First-principles data

rhombohedral lanthanum aluminum oxide, fluorine–strontium complex (F_O–Sr_La), most favourable atomic arrangement for each defect charge
functional: HSE06
remark: rough, as the host's stress is far from linear; depends on the cell's size; not checked against measurements
d(ET − EV)/dp, +1/0 level: -4 meV/GPa
pressure derivative of the (+1/0) level depth below the conduction-band minimum: -5 meV/GPa